Formula, Method, net change in energy since the start [eV]
"Si: the Si(001) surface with 4 O and 1 H added, structure a54b88", DFT (r2SCAN), -7.84
"HfO2: monoclinic HfO2 with 2 O added, in charge state −2, structure 6408fd", DFT (r2SCAN), -0.36
"GaN: GaN with 3 Be and 2 H added, and 3 Ga removed, in charge state −1, structure 4c6161", DFT (r2SCAN), -1.58
"SiC: 4H-SiC with 2 Cl and 1 H added, in charge state +2, structure 39a844", PBEsol, -1.03
"Ge: the Ge(001) surface with 3 O and 2 H added, structure cc2a71", PBEsol, -3.16
"MoS2: monolayer MoS2 with 1 Mo and 3 Si added, structure 819b45", PBEsol, -3.62
"SiO2: α-quartz with 1 O, 1 P and 3 H added, and 1 Si removed, in charge state +1, structure 201a10", PBEsol, -0.92
"Ru: the Ru(0001) surface with 1 C, 2 N and 2 H added, structure 18d30b", PBEsol, -0.08
"C: diamond with 3 C removed, in charge state −1, structure 3556ab", PBEsol, -1.66
"ZrO2: monoclinic ZrO2 with 1 Nb added, and 2 O and 1 Zr removed, in charge state +2, structure cc37c3", DFT (r2SCAN), -0.33
"Al2O3: the α-Al2O3(0001) surface with 2 F, 2 O and 2 H added, structure 7d326b", PBEsol, -0.87
"In2O3: In2O3 with 4 O added, in charge state −2, structure 76ef74", PBEsol, -0.40
"MgO: MgO with 1 C, 1 O and 3 H added, and 1 Mg removed, in charge state +1, structure 36ec1d", PBEsol, 0.33
"AlN: AlN with 1 C, 1 Sc and 3 H added, and 1 Al removed, structure 201cbb", PBEsol, -0.69